DFT results

| Crystal | Symmetry | Method | Result |
|---|---|---|---|
| Na2BiSbSe4 | I-4m2 | r2SCAN+rVV10 | EFG tensor eigenvalue V_zz for Bi -5.54 ×10²¹ V/m²; EFG asymmetry parameter η at the Bi site 0.00; modulus of the bismuth nuclear quadrupole coupling e²Qq/h 56.5 MHz; Bi NQR frequency ν_NQR (highest line) 9.42 MHz; EFG tensor eigenvalue V_zz for Sb 0.083 ×10²¹ V/m²; EFG asymmetry parameter η at the Sb site 0.00 |
| monoclinic YbPS3 | #14 | r²SCAN | EFG tensor eigenvalue V_zz for P -1.04 ×10²¹ V/m²; EFG asymmetry parameter η at the P site 0.75 |
| monoclinic Ba2SnSe2S2 | #11 | r2SCAN+rVV10 | EFG tensor eigenvalue V_zz for Sn -1.98 ×10²¹ V/m²; EFG asymmetry parameter η at the Sn site 0.38; EFG tensor eigenvalue V_zz for S 12.0 ×10²¹ V/m²; EFG asymmetry parameter η at the S site 0.10; modulus of the sulfur nuclear quadrupole coupling e²Qq/h 20.2 MHz; S NQR frequency ν_NQR (highest line) 10.1 MHz |
| trigonal GaSnSbO6 | #163 | r²SCAN | EFG tensor eigenvalue V_zz for Ga 1.59 ×10²¹ V/m²; EFG asymmetry parameter η at the Ga site 0.00; modulus of the gallium nuclear quadrupole coupling e²Qq/h 6.56 MHz; Ga NQR frequency ν_NQR (highest line) 3.28 MHz; EFG tensor eigenvalue V_zz for Sn -0.50 ×10²¹ V/m²; EFG asymmetry parameter η at the Sn site 0.00 |
| tetragonal BiAl2Te4 | #87 | r2SCAN+rVV10 | EFG tensor eigenvalue V_zz for Bi -64.6 ×10²¹ V/m²; EFG asymmetry parameter η at the Bi site 0.00; modulus of the bismuth nuclear quadrupole coupling e²Qq/h 659 MHz; Bi NQR frequency ν_NQR (highest line) 110 MHz; EFG tensor eigenvalue V_zz for Al -0.37 ×10²¹ V/m²; EFG asymmetry parameter η at the Al site 0.03 |
| rhombohedral K4RhIr3Se8 | #166 | r²SCAN | EFG tensor eigenvalue V_zz for Rh 2.52 ×10²¹ V/m²; EFG asymmetry parameter η at the Rh site 0.00 |
| hexagonal YMn6GaGe5 | #187 | r²SCAN | EFG tensor eigenvalue V_zz for Ga -14.5 ×10²¹ V/m²; EFG asymmetry parameter η at the Ga site 0.06; modulus of the gallium nuclear quadrupole coupling e²Qq/h 59.8 MHz; Ga NQR frequency ν_NQR (highest line) 29.9 MHz |
| orthorhombic FeGa2TeO8 | #65 | r2SCAN+U | EFG tensor eigenvalue V_zz for Fe 2.25 ×10²¹ V/m²; EFG asymmetry parameter η at the Fe site 0.22; EFG tensor eigenvalue V_zz for Ga -3.45 ×10²¹ V/m²; EFG asymmetry parameter η at the Ga site 0.80; modulus of the gallium nuclear quadrupole coupling e²Qq/h 14.3 MHz; Ga NQR frequency ν_NQR (highest line) 7.87 MHz |
| monoclinic SrPt2AlSn | #11 | r²SCAN | EFG tensor eigenvalue V_zz for Sr -1.47 ×10²¹ V/m²; EFG asymmetry parameter η at the Sr site 0.89; modulus of the strontium nuclear quadrupole coupling e²Qq/h 10.9 MHz; Sr NQR frequency ν_NQR (highest line) 1.69 MHz; EFG tensor eigenvalue V_zz for Al 0.58 ×10²¹ V/m²; EFG asymmetry parameter η at the Al site 0.02 |
| cubic KAg3S2 | #227 | r²SCAN | EFG tensor eigenvalue V_zz for K 0.084 ×10²¹ V/m²; EFG asymmetry parameter η at the K site 0.00; modulus of the potassium nuclear quadrupole coupling e²Qq/h 0.123 MHz; K NQR frequency ν_NQR (highest line) 0.061 MHz; EFG tensor eigenvalue V_zz for Ag -17.5 ×10²¹ V/m²; EFG asymmetry parameter η at the Ag site 0.03 |
| C19H16N2O2S | P-1 | r2SCAN+rVV10 | EFG tensor eigenvalue V_zz for S -24.5 ×10²¹ V/m²; EFG asymmetry parameter η at the S site 0.70; modulus of the sulfur nuclear quadrupole coupling e²Qq/h 41.1 MHz; S NQR frequency ν_NQR (highest line) 22.2 MHz |
| triclinic CuC5NH5Cl3 | #2 | r2SCAN+rVV10 | EFG tensor eigenvalue V_zz for N 1.61 ×10²¹ V/m²; EFG asymmetry parameter η at the N site 0.38; modulus of the nitrogen nuclear quadrupole coupling e²Qq/h 0.795 MHz; N NQR frequency ν_NQR (highest line) 0.672 MHz; EFG tensor eigenvalue V_zz for Cu -11.7 ×10²¹ V/m²; EFG asymmetry parameter η at the Cu site 0.03 |
| tetragonal SrAuZnSn2 | #119 | r²SCAN | EFG tensor eigenvalue V_zz for Sr 0.67 ×10²¹ V/m²; EFG asymmetry parameter η at the Sr site 0.00; modulus of the strontium nuclear quadrupole coupling e²Qq/h 4.98 MHz; Sr NQR frequency ν_NQR (highest line) 0.830 MHz; EFG tensor eigenvalue V_zz for Zn -3.27 ×10²¹ V/m²; EFG asymmetry parameter η at the Zn site 0.00 |
| tetragonal Ti2Nb2Ir | #139 | r²SCAN | EFG tensor eigenvalue V_zz for Ti 0.03 ×10²¹ V/m²; EFG tensor eigenvalue V_zz for Nb 4.15 ×10²¹ V/m²; EFG asymmetry parameter η at the Nb site 0.00; modulus of the niobium nuclear quadrupole coupling e²Qq/h 32.1 MHz; Nb NQR frequency ν_NQR (highest line) 5.36 MHz |
| rhombohedral CaLa3Ni14 | #160 | r²SCAN | EFG tensor eigenvalue V_zz for Ca 0.10 ×10²¹ V/m²; EFG asymmetry parameter η at the Ca site 0.00; modulus of the calcium nuclear quadrupole coupling e²Qq/h 0.099 MHz; Ca NQR frequency ν_NQR (highest line) 0.021 MHz |
| orthorhombic K3ScP2 | #72 | r2SCAN+rVV10 | EFG tensor eigenvalue V_zz for Sc -3.01 ×10²¹ V/m²; EFG asymmetry parameter η at the Sc site 0.28; modulus of the scandium nuclear quadrupole coupling e²Qq/h 16.0 MHz; Sc NQR frequency ν_NQR (highest line) 3.40 MHz; EFG tensor eigenvalue V_zz for P 2.08 ×10²¹ V/m²; EFG asymmetry parameter η at the P site 0.10 |